- Mo$_2$AlCuS$_8$ in P2, monoclinic: GGA-PBE formation energy -0.38 eV/atom